Calculated properties

At the optB88-vdW//rev-vdW-DF2 level, the reaction Ru(dmbd)(CO)3* + O* → Ru(CH3C(CH)C(CH2)CH3)(CO)3* + OH* on Ru(0001) precovered with 5.0 O per nm² (1.59 nm² cell, dmbd: 2,3-dimethylbutadiene) (remark: the same calculation in rev-vdW-DF2 missed its lab check on clean surfaces' barriers) shows an activation barrier with respect to the separately adsorbed reactants of 1.40 eV.
According to RPBE//rev-vdW-DF2, the reaction RuCl4* + SiI3* → RuCl3* + SiClI3* on Ru/Si-terminated CsCl-type RuSi(110) (remark: the path may rise further; only an estimate, as no saddle converged; further bonds break past the saddle) has an activation barrier with respect to the separately adsorbed reactants of 1.38 eV.
According to optB88-vdW//rev-vdW-DF2, the reaction Ir(acac)(CO)2* + H* → Ir(CO)2* + Hacac* on Si-terminated IrSi(011) (axes b < a < c) (Hacac: acetylacetone (enol), acac: acetylacetonate) (remark: the same calculation in rev-vdW-DF2 missed its lab check; only an estimate, as no saddle converged) has an activation barrier with respect to the separately adsorbed reactants of 1.29 eV.
At the r2SCAN+rVV10//rev-vdW-DF2 level, the reaction MoH2Cp2* + H* → MoHCp2* + H2* on Mo(110) precovered with 11.4 H per nm² (1.75 nm² cell) (remark: the same calculation in rev-vdW-DF2 missed its lab check on clean surfaces' barriers; an adsorbed state may be short-lived; the barrier may be far too high, as the path may not begin at the reactant's lowest pose) shows an activation barrier with respect to the separately adsorbed reactants of 3.37 eV.
At the rev-vdW-DF2 level, the reaction SiCH3* + H* → CH4* + Si* on Si-terminated TaSi2(10-12) (remark: this method missed its lab check) shows an activation barrier with respect to the separately adsorbed reactants of 2.23 eV.
At the rev-vdW-DF2 level, the reaction TaF5* + H* → TaF4* + HF* on Al-terminated Al3Ta(110) (remark: this method missed its lab check; the saddle has no imaginary mode on a rigid slab) shows an activation barrier with respect to the separately adsorbed reactants of 1.60 eV.
At the rev-vdW-DF2 level, the Langmuir–Hinshelwood reaction AlH(CH₃)₂* + Ti(N(CH₃)₂)2Cl₂* → AlH(CH₃)₂Cl* + Ti(N(CH₃)₂)2Cl* on the Al-terminated (110) facet of γ-phase TiAl (remark: this method missed its lab check; the saddle is only one stage's, and another may be higher; DFT didn't follow the whole path) shows an activation barrier with respect to the separately adsorbed reactants of 0.84 eV.
At the r2SCAN+rVV10//rev-vdW-DF2 level, the CHCHCHCHC + O → CHCCHCHC + OH reaction with all species adsorbed on W(110) (remark: the same calculation in rev-vdW-DF2 missed its lab check) shows an activation barrier with respect to the separately adsorbed reactants of 1.61 eV.